Calculated properties

compound	space group	theory	heat of formation [eV/atom]
CeMgNi2As2	P-3m1	r²SCAN	-0.8
CaPd6Ag6	Immm	r²SCAN	-0.2
T′-phase praseodymium cuprate	-	r2SCAN+U	-2.9
Ba$_{3}$Sr$_{7}$Ca$_{2}$	No. 10	r²SCAN	0.1